{"compound": "lone Ru adatom on the Ni-alloyed Cu(111) surface, with Ni in 25% of top-layer sites", "method": "transition-state theory on RPBE with r²SCAN+rVV10's prefactor", "remark": "not checked against measurements; the added element's arrangement is assumed", "rate constant k_hop(25 °C) per path, easiest direction [s⁻¹]": 1400, "rate constant k_hop(100 °C) per path, easiest direction [s⁻¹]": 98000, "rate constant k_hop(250 °C) per path, easiest direction [s⁻¹]": 1.2e+07, "rate constant k_hop(400 °C) per path, easiest direction [s⁻¹]": 1.8e+08}
{"compound": "a single Ru adatom on Ru(0001) under 1.5% of biaxial compression", "method": "transition-state theory on r²SCAN+rVV10", "remark": "not checked against measurements; functionals disagree on its spin", "rate constant k_hop(25 °C) per path, easiest direction [s⁻¹]": 1.8e+06, "rate constant k_hop(100 °C) per path, easiest direction [s⁻¹]": 3.1e+07, "rate constant k_hop(250 °C) per path, easiest direction [s⁻¹]": 8.1e+08, "rate constant k_hop(400 °C) per path, easiest direction [s⁻¹]": 4.9e+09}
{"compound": "Mn/W(110) (single adatom)", "method": "transition-state theory on r²SCAN+rVV10", "remark": "this method missed its lab check on barriers", "rate constant k_hop(25 °C) per path, easiest direction [s⁻¹]": 3.8e+06, "rate constant k_hop(100 °C) per path, easiest direction [s⁻¹]": 5.6e+07, "rate constant k_hop(250 °C) per path, easiest direction [s⁻¹]": 1.2e+09, "rate constant k_hop(400 °C) per path, easiest direction [s⁻¹]": 6.5e+09}